Simulation summary

## monoclinic BiVO4(010)/SiO2(001) [P4_12_12] interface
r2SCAN+rVV10 with HSE06 band edges results
band offset VBM(film) − VBM(substrate): 1.28 eV
band offset CBM(film) − CBM(substrate): -3.14 eV